Calculated properties

Formula & Symmetry & Method & Result \\
\hline
rhombohedral GaNiTe & R-3m, #166 & r2SCAN+rVV10 & states at the Fermi level 0.36 per eV per atom \\
triclinic C12H5Cl2N5O7 & P-1, #2 & r2SCAN+rVV10 & electrons per atom (filled shells, N 2p) 2.2; band centre from the valence band top (filled shells, N 2p) -6.68 eV; electrons per atom (filled shells, Cl 3p) 5.0; band centre from the valence band top (filled shells, Cl 3p) -2.85 eV \\
monoclinic Ni2Zr2P3 & C2/m, #12 & r2SCAN & states at the Fermi level per eV per atom of its element (Zr 4d) 0.45; states at the Fermi level per eV per atom of its element (Ni 3d) 0.44; states at the Fermi level per eV per atom of its element (P 3p) 0.20 \\
tetragonal MnY2BaS5 & I4/mcm, #140 & r2SCAN & distance to the next valence band of its spin 0.00 eV \\
rhombohedral Sn4AgRh2 & R-3m, #166 & r2SCAN & volume 21.2 Å³/atom \\
triclinic C10H10N2NaO4ReS2 & P-1, #2 & r2SCAN+rVV10 & nearest neighbours (C–S) 1.77 Å; nearest neighbours (Na–O) 2.26 Å \\
orthorhombic Pd3Se & Cmcm, #63 & r2SCAN & states at the Fermi level per eV per atom of its element (Pd 4d) 0.23; states at the Fermi level per eV per atom of its element (Se 4p) 0.22 \\
monoclinic ordered AuInSe1.5S0.5 & C2, #5 & r2SCAN+rVV10 & field gradient Vzz (In) 9.07 ×10²¹ V/m²; field gradient's asymmetry (In) 0.83; quadrupole coupling size (In) 169 MHz; highest NQR line (In) 26.6 MHz; field gradient Vzz (S) -5.49 ×10²¹ V/m²; field gradient's asymmetry (S) 0.46 \\
rhombohedral Zn9Zr2Ca & R-3m, #166 & r2SCAN & volume 16.7 Å³/atom \\
Mn6(P3O10)(P2O7)2 & P21/m & r2SCAN+U & states at the Fermi level 0.16 per eV per atom \\
monoclinic MoYNa2F8 & P2/m, #10 & r2SCAN+U & energy above hull 60 meV/atom; density 4.11 g/cm³ \\
rhombohedral Ti8C5 & R-3m, #166 & r2SCAN & mean Bader basin volume (Ti) 11.6 Å³; mean Bader basin volume (C) 13.5 Å³ \\
monoclinic FeTe3O7Br & P21/c, #14 & r2SCAN+U shifted to the HSE06 gap & refractive index at 589 nm (at 23° from a) 2.12; refractive index at 589 nm (along b) 2.22; refractive index at 589 nm (at 43° from c) 2.28 \\
monoclinic ordered Y3GeTe1.5S0.5 & C2/m, #12 & r2SCAN+rVV10 & nearest neighbours (Y–Ge) 2.81 Å; nearest neighbours (Y–S) 2.85 Å; nearest neighbours (Y–Te) 3.10 Å \\
rhombohedral BiY3Na4Te8 & R-3m, #166 & r2SCAN+rVV10 & mean Bader charge (Na) 0.85 e; mean Bader charge (Y) 1.88 e; mean Bader charge (Bi) 0.91 e; mean Bader charge (Te) -1.25 e \\
monoclinic FrLaSe2O6 & C2/c, #15 & r2SCAN & field gradient Vzz (Fr) -19.7 ×10²¹ V/m²; field gradient's asymmetry (Fr) 0.35; field gradient Vzz (La) -10.2 ×10²¹ V/m²; field gradient's asymmetry (La) 0.63; quadrupole coupling size (La) 50.9 MHz; highest NQR line (La) 10.5 MHz \\